Within r²SCAN, the substitutional Mo-P pair (both on Cu sites) in Cu (Fm-3m) (108-site supercell, 2.43 Å apart, on lattice sites 2.53 Å apart, sharing 4 host neighbours) is found to have a change in the relaxation volume on pairing of -0.1 Å³, a largest displacement of a host atom of 0.12 Å, a Bader charge of Mo of 0.59 e, a shortest Mo-Cu distance of 2.58 Å, a displacement of Mo off the lattice site of 0.13 Å and a Bader charge of P of -0.58 e.